{"compound": "intermetallic Ag₈Pb", "space_group": "I4/mmm", "method": "r2SCAN meta-GGA", "E_f [eV atom⁻¹]": 0.04}
{"compound": "intermetallic La₂Pd₃CuIn₄", "space_group": "P4̄m2", "method": "r2SCAN meta-GGA", "E_f [eV atom⁻¹]": -0.66}
{"compound": "NiTlS (nickel thallium sulfide)", "space_group": "C2/m", "method": "r2SCAN+rVV10", "E_f [eV atom⁻¹]": -0.36}
{"compound": "Ga₂TeSe", "space_group": "P6̄m2", "method": "r2SCAN+D3(BJ)", "E_f [eV atom⁻¹]": -0.52}